## 3C-carborundum, tantalum in an interstitial position, charge +3, no free-carrier scattering, 1e20 defects/cm³
PBEsol (partly with r2SCAN force constants) + T-matrix and Boltzmann transport results
remark: the same calculation in r2SCAN missed its lab check on dopants that give free carriers; the defect's scattering is probably a little low; may not be converged in the phonon mesh; from a small supercell, whose images affect the defect strongly; rough, as a distortion around the defect is nearly unstable
lattice thermal conductivity κ_L at 300 K with the defect modeled as a massless force-constant perturbation: 166 W/mK

## corundum (aluminum(III) oxide), substitutional gallium impurity at the aluminum site, charge -2, Ga relaxed off the site, no free-carrier scattering, 1e20 defects/cm³
PBEsol (partly with r2SCAN force constants) + T-matrix and Boltzmann transport results
remark: the same calculation in r2SCAN missed its lab check on dopants that give free carriers; the defect's scattering is probably a little low; may not be converged in the phonon mesh
lattice thermal conductivity perpendicular to the c axis at 300 K: 25.1 W/mK
κ_L ∥ c at 300 K: 24.9 W/mK

## ZnInGaO4 (R3m), Fe on In's site, ordered model, charge +2, 3 unpaired electrons, no free-carrier scattering, 1e20 defects/cm³, averaged over directions
HSE06 (partly with r2SCAN force constants) + T-matrix and Boltzmann transport results
remark: the same calculation in r2SCAN missed its lab check on dopants that give free carriers; leaves out scattering by the defect's spin or reorientation; the change in the bonds probably reaches beyond the atoms calculated; the real, disordered material conducts heat much less well
LTC at 300 K with the defect modelled solely by its mass difference ΔM: 24.4 W/mK

## w-aluminium nitride, substitutional platinum impurity at the aluminum site, neutral, 3 unpaired electrons, averaged over directions
PBEsol (partly with r2SCAN force constants) + T-matrix and Boltzmann transport results
remark: the same calculation in r2SCAN missed its lab check; leaves out scattering by the defect's spin or reorientation
κ_L at 300 K with 1 × 10¹⁷ defects/cm³: 307 W/mK
lattice thermal conductivity κ_L (300 K, 1e18 defects/cm³): 292 W/mK
lattice thermal conductivity (LTC) with 1 × 10^19 defects/cm^3 at T = 300 K: 240 W/mK
k_ph (300 K, defect conc. 1e20 cm⁻³): 113 W/mK
lattice part of the thermal conductivity at 300 K with 1 × 10²¹ defects per cm³: 25.7 W/mK

## beta-gallium sesquioxide, substitutional zirconium impurity at the gallium site, octahedral Ga site, charge +1, no free-carrier scattering, averaged over directions
PBEsol (partly with r2SCAN force constants) + T-matrix and Boltzmann transport results
remark: the same calculation in r2SCAN missed its lab check on dopants that give free carriers; the defect's scattering is probably a little low
κ_L at 300 K with 1 × 10¹⁷ defects/cm³: 17.0 W/mK
lattice thermal conductivity κ_L (300 K, 1e18 defects/cm³): 16.9 W/mK
lattice thermal conductivity (LTC) with 1 × 10^19 defects/cm^3 at T = 300 K: 16.6 W/mK
k_ph (300 K, defect conc. 1e20 cm⁻³): 14.5 W/mK
lattice part of the thermal conductivity at 300 K with 1 × 10²¹ defects per cm³: 9.21 W/mK

## cubic diamond (carbon), substitutional cerium dopant, neutral, 1e20 defects/cm³
PBEsol (partly with r2SCAN force constants) + T-matrix and Boltzmann transport results
remark: the same calculation in r2SCAN missed its lab check; from a small supercell, whose images affect the defect strongly
lattice contribution to thermal conductivity at 300 K including boundary scattering with L_b = 20 nm: 60.4 W/mK
lattice contribution to thermal conductivity at 300 K including boundary scattering with L_b = 100 nm: 154 W/mK
lattice contribution to thermal conductivity at 300 K including boundary scattering with L_b = 1000 nm: 274 W/mK

## MgO (Fm-3m), La on Mg's site, charge +1, no free-carrier scattering, 1e20 defects/cm³
HSE06 (partly with r2SCAN force constants) + T-matrix and Boltzmann transport results
remark: the same calculation in r2SCAN missed its lab check on dopants that give free carriers; the defect's scattering is probably a little low
lattice contribution to thermal conductivity at 300 K including boundary scattering with L_b = 20 nm: 14.9 W/mK
lattice contribution to thermal conductivity at 300 K including boundary scattering with L_b = 100 nm: 21.6 W/mK
lattice contribution to thermal conductivity at 300 K including boundary scattering with L_b = 1000 nm: 27.7 W/mK